Crystal, Case, Functional, Remark, Result
restructured clean β-Si3N4(0001) after a surface uptake of 2.7 HF nm⁻², 1.50 nm² supercell, r2SCAN+rVV10, "a rebuilt layer, which a real surface needn't reach", "mean net atomic charge (Bader) before modification, surface N that gains 1 added H neighbors -2.25 e; post-modification mean Bader charge of surface N bound to 1 added H -1.98 e; mean N–Si back-bond length before modification, for back bonds that stay intact, surface N bonded to 1 of the added H 1.653 Å; mean N–Si back-bond length after modification, intact back bonds of surface N bonded to 1 added H 1.748 Å"
"initially bare Mo(211), after adsorbing 16.5 Br per nm²", 0.97 nm² cell, r2SCAN+rVV10, "a rebuilt layer, which a real surface needn't reach; r2SCAN+rVV10's magnetism here may be an artefact", "mean net atomic charge (Bader) before modification, surface Mo that gains 2 added Br neighbors -0.04 e; post-modification mean Bader charge of surface Mo bound to 2 added Br 0.27 e; starting mean length of the surviving Mo–Mo back bonds at surface Mo to which 2 added Br will be bonded 2.686 Å; mean interatomic distance along intact Mo–Mo back bonds in the modified surface, for surface Mo binding 2 added Br 2.706 Å"